Relaxed structures from a DFT study of interstitial As at the 90° Shockley partial in Si (Fd-3m)

They can include metastable forms and reference structures, such as a clean host or a free molecule. Learned potentials proposed many of the starting structures, and made any amorphous part.

The defect in the dipole's cell (AsSi576, net moment 1 μB), relaxed in r2SCAN:
577
Lattice="18.8602 -18.9094 0.0129 21.0645 18.9094 -0.0214 0 0 15.3992" pbc="T T T"
Si 19.647 -16.152 0.024
Si 21.834 -15.351 0.024
Si 15.07 -13.01 0.022
Si 21.741 -12.996 0.018
Si 17.291 -12.212 0.023
Si 23.924 -12.168 0.015
Si 10.552 -9.878 0.025
Si 17.262 -9.847 0.018
Si 23.894 -9.829 0.01
Si 12.787 -9.062 0.004
Si 19.487 -9.061 0.015
Si 19.516 -6.702 0.014
Si 28.306 -5.953 0.011
Si 8.265 -5.89 0.016
Si 15.072 -5.903 0.01
Si 21.742 -5.914 0.009
Si 21.845 -3.56 0.01
Si 28.34 -3.617 0.025
Si 8.191 -3.516 0.004
Si 15.171 -3.537 0.009
Si 3.689 -2.759 0.025
Si 17.444 -2.763 0.009
Si 24.081 -2.787 -0.001
Si 17.737 -0.413 0.018
Si 24.278 -0.44 -0.005
Si 36.69 -0.4 -0.006
Si 34.453 0.335 0.014
Si 1.101 0.397 0.032
Si 19.975 0.394 0.007
Si 20.258 2.743 0.016
Si 34.005 2.684 0.027
Si 7.344 2.788 0.005
Si 13.746 2.889 0.02
Si 29.304 3.381 0.043
Si 22.506 3.541 0.022
Si 36.216 3.533 0.012
Si 15.955 3.599 0.011
Si 29.365 5.8 0.03
Si 16.019 5.935 0.01
Si 22.622 5.9 0.016
Si 31.609 6.627 0.01
Si 18.229 6.707 0.008
Si 24.867 6.677 0.028
Si 24.896 9.043 0.013
Si 18.254 9.053 0.005
Si 13.852 9.819 0.018
Si 20.461 9.846 0.004
Si 27.134 9.821 0.021
Si 13.825 12.153 0.037
Si 20.431 12.202 -0.002
Si 27.109 12.197 0.007
Si 16.016 12.939 0
Si 22.638 12.995 0.001
Si 22.546 15.352 -0.003
Si 18.122 16.151 0.002
Si 30.532 -2.879 0.061
Si 3.363 -0.399 0.085
Si 7.637 0.425 0.076
Si 26.945 2.777 0.077
Si 30.409 -0.558 0.253
Si 26.403 0.505 0.303
Si 13.348 0.607 0.267
Si 11.136 0.613 1.26
Si 11.723 -3.431 1.811
Si 33.161 -0.448 1.829
Si 10.58 2.864 1.763
Si 16.333 -16.148 1.946
Si 18.532 -15.346 1.949
Si 18.429 -12.991 1.944
Si 25.03 -12.959 1.925
Si 13.9 -12.264 1.947
Si 20.635 -12.2 1.941
Si 13.896 -9.871 1.936
Si 20.6 -9.845 1.937
Si 27.193 -9.815 1.904
Si 16.135 -9.069 1.945
Si 29.413 -9.087 1.919
Si 9.436 -9.047 1.95
Si 22.808 -9.044 1.937
Si 29.4 -6.763 1.916
Si 16.168 -6.693 1.946
Si 22.832 -6.694 1.936
Si 9.44 -6.643 1.936
Si 18.414 -5.914 1.942
Si 25.047 -5.911 1.926
Si 11.691 -5.83 1.874
Si 25.136 -3.558 1.937
Si 18.518 -3.55 1.946
Si 20.768 -2.757 1.938
As 33.756 -2.802 1.935
Si 14.06 -2.708 1.913
Si 23.242 0.398 1.929
Si 37.742 0.404 1.917
Si 16.967 2.748 1.94
Si 23.602 2.749 1.947
Si 4.083 2.76 1.939
Si 32.735 3.371 1.944
Si 19.191 3.543 1.942
Si 6.233 3.608 1.909
Si 12.714 3.725 1.924
Si 32.725 5.787 1.933
Si 19.301 5.898 1.934
Si 12.738 6.032 1.929
Si 14.954 6.732 1.933
Si 21.524 6.696 1.938
Si 8.348 6.77 1.863
Si 28.273 9.025 1.945
Si 14.959 9.06 1.937
Si 21.561 9.055 1.932
Si 17.158 9.84 1.928
Si 23.785 9.848 1.935
Si 17.132 12.184 1.923
Si 23.762 12.211 1.929
Si 19.323 12.985 1.924
Si 25.987 13.005 1.931
Si 19.23 15.334 1.917
Si 21.413 16.145 1.92
Si 21.106 18.505 1.926
Si 31.595 -5.979 1.983
Si 31.543 -3.637 2.021
Si 4.843 -3.538 1.953
Si 7.065 -2.709 1.961
Si 27.334 -2.736 1.951
Si 14.528 -0.38 2.012
Si 20.995 -0.399 1.957
Si 4.491 0.413 2.006
Si 16.744 0.394 1.966
Si 30.386 2.642 2.03
Si 25.873 3.575 2.001
Si 25.975 5.926 1.979
Si 28.255 6.627 1.968
Si 27.51 -0.363 2.105
Si 6.802 -0.342 2.111
Si 29.786 0.352 2.308
Si 11.236 -0.347 3.466
Si 34.406 0.338 3.688
Si 9.472 3.681 3.698
Si 26.095 -9.069 3.837
Si 26.097 -6.742 3.846
Si 12.795 -6.639 3.83
Si 28.31 -6.029 3.839
Si 28.331 -3.719 3.831
Si 10.664 -2.654 3.759
Si 36.668 -0.398 3.826
Si 34.014 2.69 3.835
Si 13.687 2.775 3.829
Si 36.227 3.532 3.844
Si 9.454 6.006 3.764
Si 11.647 6.77 3.848
Si 18.245 9.034 3.85
Si 11.642 9.09 3.849
Si 20.425 12.19 3.85
Si 16.025 12.942 3.848
Si 22.533 15.341 3.845
Si 18.136 16.155 3.835
Si 19.656 -16.146 3.874
Si 21.841 -15.343 3.875
Si 15.076 -13.013 3.865
Si 21.741 -12.993 3.866
Si 17.297 -12.215 3.868
Si 23.932 -12.195 3.86
Si 10.551 -9.878 3.871
Si 17.268 -9.851 3.864
Si 23.895 -9.852 3.857
Si 19.491 -9.063 3.863
Si 12.779 -9.038 3.853
Si 19.522 -6.704 3.862
Si 15.056 -5.877 3.869
Si 21.744 -5.908 3.861
Si 8.328 -5.807 3.87
Si 21.844 -3.554 3.862
Si 34.852 -3.628 3.906
Si 15.128 -3.5 3.875
Si 8.316 -3.393 3.86
Si 3.668 -2.767 3.869
Si 24.067 -2.762 3.859
Si 17.419 -2.749 3.874
Si 3.349 -0.406 3.875
Si 17.697 -0.397 3.939
Si 24.259 -0.407 3.871
Si 1.119 0.405 3.853
Si 13.432 0.418 3.905
Si 19.953 0.399 3.905
Si 20.259 2.749 3.872
Si 26.97 2.712 3.924
Si 7.299 2.89 3.861
Si 15.903 3.544 3.859
Si 22.507 3.547 3.869
Si 29.357 5.817 3.922
Si 15.999 5.895 3.855
Si 22.625 5.912 3.865
Si 31.612 6.626 3.863
Si 18.212 6.683 3.857
Si 24.861 6.724 3.886
Si 24.905 9.087 3.87
Si 13.858 9.819 3.859
Si 20.452 9.835 3.856
Si 27.154 9.861 3.862
Si 13.838 12.147 3.875
Si 27.152 12.251 3.853
Si 22.63 12.986 3.852
Si 30.474 -2.859 3.988
Si 26.461 0.386 3.974
Si 29.32 3.417 3.979
Si 7.711 0.601 4.128
Si 29.934 -0.615 4.499
Si 9.912 0.604 5.129
Si 27.738 -0.614 5.593
Si 10.448 2.848 5.63
Si 11.712 -3.44 5.745
Si 33.495 -0.407 5.685
Si 37.765 0.404 5.743
Si 8.361 6.745 5.714
Si 16.319 -16.154 5.796
Si 18.523 -15.355 5.8
Si 18.424 -12.997 5.796
Si 25.028 -12.946 5.798
Si 13.949 -12.21 5.789
Si 20.631 -12.207 5.793
Si 20.594 -9.852 5.79
Si 13.92 -9.835 5.777
Si 27.199 -9.831 5.756
Si 9.434 -9.051 5.796
Si 16.155 -9.052 5.787
Si 22.802 -9.059 5.782
Si 29.405 -9.067 5.783
Si 9.438 -6.65 5.792
Si 16.182 -6.686 5.784
Si 22.823 -6.713 5.784
Si 29.403 -6.744 5.782
Si 31.612 -6.011 5.816
Si 18.426 -5.91 5.787
Si 25.035 -5.942 5.774
Si 11.684 -5.837 5.769
Si 31.596 -3.69 5.846
Si 4.826 -3.553 5.787
Si 18.53 -3.552 5.788
Si 25.104 -3.606 5.778
Si 27.319 -2.897 5.76
Si 20.777 -2.754 5.79
Si 33.714 -2.778 5.775
Si 7.035 -2.712 5.776
Si 14.018 -2.701 5.824
Si 21.035 -0.402 5.814
Si 4.329 0.406 5.828
Si 23.263 0.406 5.803
Si 16.949 2.745 5.793
Si 4.085 2.771 5.788
Si 23.592 2.756 5.799
Si 19.181 3.539 5.792
Si 25.864 3.549 5.816
Si 32.876 3.501 5.786
Si 6.241 3.628 5.805
Si 12.661 3.577 5.754
Si 12.708 5.92 5.756
Si 19.294 5.898 5.786
Si 25.967 5.912 5.805
Si 32.794 5.875 5.781
Si 14.921 6.685 5.774
Si 21.52 6.69 5.789
Si 28.229 6.668 5.814
Si 14.946 9.023 5.775
Si 21.558 9.051 5.783
Si 28.261 9.051 5.793
Si 17.151 9.812 5.771
Si 23.778 9.85 5.793
Si 17.134 12.155 5.766
Si 23.753 12.209 5.782
Si 19.319 12.982 5.771
Si 25.978 12.993 5.777
Si 19.234 15.337 5.764
Si 21.42 16.146 5.77
Si 21.15 18.513 5.769
Si 6.535 -0.377 5.887
Si 16.573 0.404 5.862
Si 30.649 2.678 5.874
Si 14.256 -0.339 5.956
Si 31.301 0.374 6.085
Si 9.817 -0.377 7.314
Si 26.769 0.337 7.536
Si 10.412 -2.686 7.602
Si 24.446 -0.408 7.646
Si 34.542 0.363 7.616
Si 9.467 3.67 7.59
Si 9.445 5.992 7.64
Si 19.653 -16.15 7.727
Si 21.839 -15.348 7.726
Si 15.08 -12.999 7.721
Si 21.745 -12.992 7.718
Si 17.3 -12.204 7.722
Si 23.929 -12.163 7.715
Si 10.554 -9.87 7.722
Si 17.268 -9.84 7.718
Si 23.904 -9.822 7.709
Si 12.79 -9.057 7.703
Si 19.493 -9.054 7.715
Si 26.112 -9.043 7.683
Si 12.817 -6.672 7.681
Si 19.524 -6.694 7.715
Si 26.135 -6.704 7.695
Si 8.264 -5.888 7.717
Si 15.072 -5.901 7.711
Si 21.752 -5.903 7.71
Si 28.35 -5.946 7.709
Si 28.401 -3.603 7.713
Si 34.84 -3.64 7.662
Si 8.19 -3.514 7.705
Si 15.168 -3.535 7.711
Si 21.86 -3.544 7.712
Si 3.689 -2.76 7.727
Si 17.441 -2.76 7.713
Si 24.097 -2.753 7.7
Si 17.729 -0.41 7.727
Si 36.753 -0.411 7.674
Si 19.964 0.398 7.719
Si 20.255 2.748 7.72
Si 27.026 2.698 7.685
Si 34.03 2.7 7.717
Si 7.343 2.786 7.705
Si 13.741 2.89 7.72
Si 29.339 3.439 7.728
Si 22.505 3.544 7.723
Si 36.238 3.546 7.71
Si 15.949 3.603 7.712
Si 29.366 5.833 7.718
Si 16.015 5.939 7.707
Si 22.617 5.903 7.718
Si 31.617 6.639 7.703
Si 11.651 6.727 7.675
Si 18.225 6.71 7.709
Si 24.859 6.687 7.731
Si 11.652 9.046 7.673
Si 18.251 9.056 7.706
Si 24.893 9.052 7.719
Si 13.863 9.793 7.7
Si 20.458 9.848 7.706
Si 27.131 9.828 7.722
Si 13.852 12.116 7.71
Si 20.429 12.202 7.702
Si 27.107 12.202 7.709
Si 16.034 12.934 7.679
Si 22.636 12.998 7.707
Si 22.544 15.353 7.702
Si 18.13 16.134 7.683
Si 30.619 -2.873 7.801
Si 3.374 -0.399 7.795
Si 1.119 0.4 7.75
Si 7.634 0.424 7.777
Si 13.342 0.609 7.969
Si 31.19 -0.623 8.232
Si 11.132 0.613 8.962
Si 33.348 -0.618 9.36
Si 11.722 -3.43 9.511
Si 27.618 -0.415 9.531
Si 10.578 2.864 9.464
Si 16.333 -16.149 9.65
Si 18.429 -12.991 9.645
Si 25.028 -12.964 9.625
Si 13.904 -12.258 9.644
Si 20.636 -12.199 9.641
Si 13.898 -9.867 9.636
Si 20.603 -9.843 9.636
Si 27.19 -9.829 9.603
Si 16.137 -9.066 9.644
Si 29.413 -9.126 9.61
Si 9.436 -9.048 9.65
Si 22.811 -9.043 9.635
Si 29.417 -6.814 9.602
Si 16.171 -6.69 9.646
Si 22.842 -6.692 9.632
Si 9.439 -6.644 9.637
Si 18.417 -5.91 9.641
Si 25.059 -5.91 9.62
Si 11.69 -5.83 9.575
Si 25.161 -3.558 9.62
Si 18.522 -3.547 9.645
Si 33.782 -2.907 9.604
Si 20.774 -2.753 9.634
Si 27.381 -2.783 9.637
Si 14.057 -2.706 9.614
Si 21.05 -0.401 9.629
Si 23.328 0.387 9.583
Si 37.734 0.402 9.624
Si 23.623 2.738 9.633
Si 4.082 2.757 9.642
Si 16.963 2.754 9.642
Si 32.749 3.385 9.631
Si 19.188 3.548 9.644
Si 25.917 3.492 9.639
Si 6.232 3.604 9.61
Si 12.711 3.726 9.625
Si 32.729 5.798 9.626
Si 19.296 5.903 9.638
Si 25.99 5.868 9.638
Si 12.737 6.033 9.629
Si 14.952 6.731 9.634
Si 21.522 6.697 9.641
Si 8.345 6.76 9.562
Si 28.27 9.025 9.643
Si 14.959 9.057 9.636
Si 21.558 9.057 9.636
Si 17.156 9.844 9.629
Si 23.783 9.846 9.642
Si 17.125 12.186 9.623
Si 23.759 12.21 9.635
Si 19.316 12.986 9.625
Si 25.984 13.004 9.635
Si 19.222 15.335 9.616
Si 21.406 16.144 9.623
Si 21.101 18.502 9.635
Si 18.533 -15.347 9.651
Si 31.621 -6.083 9.664
Si 31.643 -3.779 9.677
Si 4.839 -3.539 9.657
Si 7.063 -2.71 9.664
Si 14.523 -0.377 9.715
Si 4.493 0.412 9.715
Si 16.736 0.399 9.669
Si 30.399 2.661 9.7
Si 28.254 6.627 9.662
Si 6.803 -0.343 9.816
Si 29.841 0.352 9.81
Si 11.234 -0.347 11.168
Si 34.28 0.328 11.385
Si 26.528 0.391 11.406
Si 9.471 3.68 11.399
Si 26.092 -9.076 11.535
Si 26.1 -6.749 11.542
Si 12.795 -6.639 11.53
Si 28.325 -6.082 11.518
Si 28.385 -3.784 11.507
Si 24.083 -2.766 11.538
Si 10.662 -2.654 11.46
Si 24.32 -0.418 11.537
Si 36.586 -0.416 11.487
Si 33.988 2.694 11.537
Si 13.685 2.779 11.531
Si 36.212 3.524 11.543
Si 9.453 6.004 11.465
Si 22.523 15.341 11.55
Si 18.117 16.145 11.538
Si 19.652 -16.149 11.578
Si 21.837 -15.346 11.576
Si 15.067 -13.019 11.566
Si 21.738 -12.996 11.567
Si 17.291 -12.219 11.567
Si 23.929 -12.199 11.56
Si 10.552 -9.88 11.57
Si 17.266 -9.854 11.564
Si 23.893 -9.856 11.556
Si 19.491 -9.065 11.561
Si 12.78 -9.039 11.553
Si 19.525 -6.705 11.559
Si 15.056 -5.876 11.568
Si 21.749 -5.908 11.555
Si 8.327 -5.812 11.571
Si 21.854 -3.553 11.554
Si 34.829 -3.621 11.574
Si 15.129 -3.499 11.574
Si 8.315 -3.396 11.56
Si 30.56 -2.993 11.581
Si 3.66 -2.769 11.573
Si 17.422 -2.748 11.57
Si 3.34 -0.409 11.581
Si 17.714 -0.398 11.626
Si 1.106 0.402 11.563
Si 13.428 0.421 11.607
Si 19.982 0.394 11.578
Si 20.269 2.745 11.562
Si 26.995 2.703 11.601
Si 7.299 2.889 11.562
Si 22.52 3.537 11.556
Si 15.901 3.55 11.563
Si 29.361 5.816 11.612
Si 15.995 5.902 11.561
Si 22.631 5.901 11.558
Si 31.614 6.624 11.562
Si 18.208 6.689 11.561
Si 24.88 6.677 11.565
Si 11.646 6.766 11.552
Si 18.239 9.041 11.555
Si 11.642 9.085 11.554
Si 24.914 9.054 11.559
Si 13.862 9.803 11.569
Si 20.448 9.837 11.56
Si 27.155 9.851 11.563
Si 13.848 12.122 11.587
Si 20.417 12.193 11.553
Si 27.152 12.244 11.554
Si 16.024 12.949 11.556
Si 22.624 12.986 11.556
Si 29.326 3.419 11.657
Si 7.713 0.6 11.83
Si 30.142 -0.724 11.863
Si 27.974 -0.796 12.726
Si 9.913 0.605 12.831
Si 10.449 2.849 13.332
Si 11.713 -3.442 13.444
Si 27.353 -2.936 13.409
Si 33.468 -0.428 13.437
Si 37.683 0.389 13.43
Si 8.36 6.745 13.414
Si 16.299 -16.16 13.496
Si 18.509 -15.362 13.499
Si 18.416 -13.003 13.496
Si 25.026 -12.947 13.498
Si 13.938 -12.221 13.491
Si 20.625 -12.211 13.493
Si 20.592 -9.854 13.489
Si 13.916 -9.843 13.477
Si 27.196 -9.832 13.457
Si 9.433 -9.059 13.497
Si 16.151 -9.057 13.486
Si 22.8 -9.06 13.48
Si 29.401 -9.069 13.488
Si 9.438 -6.656 13.492
Si 16.182 -6.689 13.482
Si 22.824 -6.71 13.48
Si 29.392 -6.746 13.491
Si 31.603 -6.017 13.518
Si 18.426 -5.912 13.483
Si 25.037 -5.934 13.468
Si 11.684 -5.84 13.469
Si 31.588 -3.699 13.538
Si 4.825 -3.557 13.486
Si 18.533 -3.554 13.482
Si 25.118 -3.591 13.459
Si 20.783 -2.757 13.481
Si 33.705 -2.79 13.473
Si 7.034 -2.714 13.476
Si 14.02 -2.701 13.523
Si 21.051 -0.406 13.49
Si 4.33 0.406 13.527
Si 23.284 0.403 13.464
Si 16.954 2.744 13.489
Si 23.592 2.75 13.493
Si 4.085 2.769 13.488
Si 19.188 3.535 13.485
Si 25.866 3.511 13.511
Si 32.839 3.482 13.494
Si 6.241 3.627 13.505
Si 12.661 3.581 13.458
Si 12.707 5.925 13.463
Si 19.299 5.895 13.483
Si 25.978 5.88 13.5
Si 32.782 5.86 13.485
Si 28.237 6.647 13.519
Si 14.919 6.691 13.485
Si 21.527 6.685 13.484
Si 14.941 9.03 13.494
Si 21.56 9.045 13.479
Si 28.263 9.035 13.494
Si 17.145 9.82 13.482
Si 23.785 9.832 13.483
Si 17.123 12.166 13.474
Si 23.756 12.196 13.475
Si 19.31 12.989 13.476
Si 25.978 12.988 13.476
Si 19.218 15.345 13.469
Si 21.407 16.148 13.476
Si 21.097 18.51 13.459
Si 6.536 -0.379 13.587
Si 31.263 0.337 13.64
Si 16.586 0.402 13.552
Si 30.601 2.638 13.552
Si 14.264 -0.34 13.651
Si 28.393 0.18 14.685
Si 9.819 -0.378 15.014
Si 10.413 -2.687 15.301
Si 9.468 3.674 15.29
Si 9.445 5.997 15.342
Si 26.099 -9.053 15.382
Si 12.817 -6.676 15.38
Si 26.106 -6.719 15.396
Si 34.835 -3.632 15.357
Si 11.649 6.737 15.382
Si 11.646 9.06 15.385
